ScInF6 (P2/c, no. 13)
functional: r²SCAN+rVV10
net magnetic moment μ: 0.00 μ_B/atom

junction with 1 atomic layers of AlP sandwiched between Al and Si(110)
functional: our DFT code (r²SCAN)
electron barrier height: 1.03 eV

Pa2N2Te (P-3m1, no. 164)
functional: r²SCAN+rVV10
heat of formation: -1.82 eV atom⁻¹

Cu2ZrSn (P6_3/mmc, no. 194)
functional: DFT-r2SCAN
heat of formation: -0.31 eV atom⁻¹

Sr2SiSe4 (Pnma, no. 62)
functional: r²SCAN+rVV10
heat of formation: -1.58 eV atom⁻¹

CsYNi4As4 (P4/nmm, no. 129), (001) surface, another cut, no spin
functional: DFT-r2SCAN
E_surf: 0.52 J m⁻²

Si dimer terminated by Cl on the left atom and NH2 on the right at a strain of −1%
functional: VASP (PBE, half hole)
nitrogen 1s binding-energy shift ΔE_B: -0.28 eV

Al2O3: the α-Al2O3(0001) surface with 2 F, 2 O and 2 H added, structure 29f458
functional: our DFT code (PBEsol)
energy difference ΔE with respect to the starting configuration: -5.35 eV

SiO2: α-quartz with 2 N, 1 P and 1 H added, and 1 O and 1 Si removed, in charge state +1, structure 3bcab9
functional: our DFT code (PBEsol)
energy difference ΔE with respect to the starting configuration: -1.66 eV

In(OH)2F (Cc, no. 9)
functional: DFT-r2SCAN
atomic volume: 9.7 A^3/atom

SrGa2 (Imma, no. 74)
functional: DFT-PBEsol
ρ_calc: 5.53 g cm⁻³
electronic density of states at the Fermi level N(E_F): 0.19 per eV per atom

Sb in a dilute Rh–Sb alloy at 350 °C and −1.5 GPa
functional: DFT-PBEsol
remark: positive pressure is hydrostatic tension
binding energy between a solute atom and a vacancy: 0.428 eV
activation energy for vacancy–solute exchange: 0.887 eV
relaxation volume of the impurity atom: 5.52 Å^3

TlSbO3 (P-31m, no. 162)
functional: r²SCAN+rVV10
net magnetic moment μ: 0.00 μ_B/atom

PaIr3B2 (P6/mmm, no. 191)
functional: DFT-PBEsol
net magnetic moment μ: 0.00 μ_B/atom

Th2Rh (I4/mcm), (110) surface
functional: DFT-r2SCAN
E_surf: 1.30 J m⁻²

ZrBe4Al8 (I4/mmm, no. 139)
functional: DFT-r2SCAN
atomic volume: 13.9 A^3/atom

CdBrCl (P2/m, no. 10)
functional: DFT-HSE06
calculated direct band gap: 4.21 eV

Ge with 10% Si, doped with 10^20 cm⁻³ Ga, grown at 800 °C
functional: VASP (PBEsol)
remark: an upper limit
log10 of the compensating charge concentration in cm⁻³: 12

KSnCl3 (Cmc2_1, no. 36)
functional: r²SCAN+rVV10
ρ_calc: 3.01 g cm⁻³
energy above the lowest-energy combination of other phases: 24 meV/atom
cohesive energy (E_coh): 3.31 eV atom⁻¹

Ti-doped ZrO2 (isolated dopant, Δμ(O) = −3 eV)
functional: VASP (HSE06 single points, Freysoldt)
remark: Fermi level 2 eV below the conduction edge
formation energy of the defect: 0.410 eV

CuGaO2:Mg ([Mg] = 10^18.5 cm⁻³, growth temperature 600 °C, anion share 1, Cu share 0.5)
functional: our DFT code (r²SCAN)
log10 of the compensating charge concentration in cm⁻³: 12.41
chemical potential excess over saturation: -0.715 eV

CuAsSe2 (Pnma)
functional: r²SCAN+rVV10
heat of formation: -0.14 eV atom⁻¹
experiment: CuAsSe2 (phase not stated): formation enthalpy -73.8 kJ/mol (298 K, EMF)

Tl2SnO3 (C2/m, no. 12)
functional: vdW-DF-cx
calculated direct band gap: 1.13 eV

AcAl4 (I4/mmm, no. 139)
functional: DFT-r2SCAN
heat of formation: -0.35 eV atom⁻¹